Task: estimate the SevenNet-0 (machine-learned potential) result for AlTaCSi in R3m (remark: doubtful: it relaxed to a cell whose proportions differ from the given one's by over 8%).
Answer: formation enthalpy -0.29 eV per atom

Task: estimate the PBE+D3(BJ) result for a two-dimensional (2D) nanosheet of Td-TaIrTe4 (number of layers: 2).
Answer: average nearest-neighbor distance ⟨dNN⟩ 2.702 Å, thickness t measured between outermost atomic centres 10.54 Å and average spacing between neighboring layers 6.519 Å